Formula	Symmetry	Method	Result
Th2Si	I4/m, no. 87	DFT-r2SCAN	volume 27 Å³/atom
CdIn2I8	P-3	rev-vdW-DF2	volume 46 Å³/atom
Fe2ThSi2	I4/mmm, no. 139	DFT-r2SCAN	largest atomic moment 2.31 μB; magnetisation 0.00 T; size of the spin polarisation at Fermi level 0.0 %; lead of parallel spins over the best other order -43 meV per magnetic atom
K3Cu2S3	P-62m	DFT-r2SCAN	resistivity at 300 K of a square wire 8 nm wide in r2SCAN 61.0 μΩ cm